Calculated properties

OH-terminated anatase TiO₂(001) (4.7 terminal OH nm⁻²), N atom (bonded to 3 C, and to Ti of the surface) of intact adsorbed NEt3, at a coverage of 0.78/nm²
functional: r2SCAN+rVV10
remark: the real surface's full reconstruction is left out; at best metastable, as a reacted form is lower
N–C bond length: 1.49 Å
r(N_ads–Ti_surf): 2.52 Å
Δz above the uppermost heavy atom of the adsorbate-free surface: 1.0 Å